DFT results

We ran DFT-LDA on the (110) face of tetragonal Sc2FeAg intermetallic in P4/mmm, No. 123 (6.6 Å film) (remark: doubtful) and found that its work function is 4.06 eV.
We ran DFT-LDA on the (010) surface of W2MoVO8 in Cmm2 (10.2 Å film) (remark: doubtful: it includes the strain energy of another functional's geometry) and found that its surface energy is 1.93 J/m².